First-principles data

Compound	Space group	System	Functional	Remark	Formation energy E_f [eV]
trigonal WMoCrC3	No. 156	neutral W on the Mo site, supercell size: 24 atoms, reference: pure elements	BEEF-vdW	doubtful: it includes the strain energy of another functional's geometry	-0.01
Ag5Al7	P2/m	neutral Ag-on-Al antisite (next to 2 Ag and 10 Al), 24-atom cell, Al-rich	HSE06 hybrid DFT	doubtful: it includes the strain energy of another functional's geometry	0.01
monoclinic PdNb2S6	No. 12	neutral Pd on the S site (site 2 of 3), supercell size: 27 atoms, reference: pure elements	HSE06 hybrid DFT	doubtful: it includes the strain energy of another functional's geometry	1.42
triclinic MgCdZn8Te10	No. 1	neutral Zn on the Te site (site 8 of 10), supercell size: 40 atoms, reference: pure elements	WC	doubtful: it includes the strain energy of another functional's geometry	4.45
tetragonal Ca4ZnAl	No. 123	neutral Zn vacancy, supercell size: 24 atoms, reference: pure elements	r2SCAN+D3(BJ)	-	1.11
hexagonal Mo3VTe8	No. 187	neutral Te vacancy (site 3 of 4), supercell size: 36 atoms, reference: pure elements	rVV10	-	1.91
Rb2ThSnS4	P2/m	neutral Th interstitial, 32-atom cell, from the pure elements	r2SCAN meta-GGA	-	-1.02
cubic ScZrIrAg	No. 216	neutral Ag vacancy, supercell size: 32 atoms, reference: pure elements	r2SCAN+SOC	doubtful: it includes the strain energy of another functional's geometry	0.08
cubic MgCu6O8	No. 225	neutral interstitial O, supercell size: 30 atoms, reference: pure elements	r2SCAN meta-GGA	-	0.89
orthorhombic technetium tribromide (TcBr3)	No. 59	neutral Br vacancy (site 3 of 4), 32-atom simulation cell, Br-rich chemical potentials	r2SCAN+rVV10	-	2.73
trigonal Pt3TeS2Se3	No. 156	neutral interstitial Se, supercell size: 36 atoms, reference: pure elements	optB88-vdW	doubtful: it includes the strain energy of another functional's geometry	2.81
triclinic Cs2SnZn2Te4	No. 2	neutral Cs vacancy, supercell size: 27 atoms, reference: pure elements	r2SCAN meta-GGA	doubtful: it includes the strain energy of another functional's geometry	2.33
hexagonal Ba2Sr3Ga5Sn	No. 187	neutral interstitial Ba, supercell size: 33 atoms, reference: pure elements	PET-OMat-S (machine-learned potential)	-	3.19
cubic Mg2ScZn	No. 216	neutral Mg vacancy (next to 4 Mg and 4 Zn), supercell size: 32 atoms, reference: pure elements	GGA-PBEsol	doubtful	0.78
tetragonal NaAgGa2S4	No. 82	neutral Ag on the Ga site (site 1 of 2), supercell size: 32 atoms, reference: pure elements	DFT-LDA	doubtful: it includes the strain energy of another functional's geometry	3.56
rhombohedral yttrium orthoaluminate (YAlO3)	No. 167	neutral Al on the Y site, supercell size: 40 atoms, reference: pure elements	revTPSS	doubtful: it includes the strain energy of another functional's geometry	3.43
BaMg2InGa	I4mm	neutral Ba-on-Mg antisite, 25-atom cell, from the pure elements	SevenNet-0 (machine-learned potential)	-	0.51
MnCoSi2	P4/mmm	neutral Co-on-Mn antisite, 32-atom cell, from the pure elements	GGA-PBEsol	-	0.35
Mg2GdNi9	R-3m	neutral Ni vacancy (site 3 of 3), 36-atom cell, from the pure elements	SevenNet-0 (machine-learned potential)	-	1.34
monoclinic Ba2GeTe5	No. 8	neutral Te vacancy (site 3 of 4), supercell size: 32 atoms, reference: pure elements	r2SCAN meta-GGA	doubtful: it includes the strain energy of another functional's geometry	0.08
CuAl2O4	Fd-3m	neutral O vacancy, 28-atom cell, from the pure elements	GGA-PBEsol	-	3.35
triclinic ZnGa2SSe3	No. 1	neutral interstitial Ga, supercell size: 35 atoms, reference: pure elements	r2SCAN meta-GGA	-	2.72
tetragonal Hf5In	No. 123	neutral He interstitial defect, 24-atom simulation cell, In-rich chemical potentials	GGA-PBEsol	-	2.38
monoclinic HfSn2GeO8	No. 8	neutral O vacancy (site 6 of 8), supercell size: 36 atoms, reference: pure elements	HSE06 hybrid DFT	-	5.21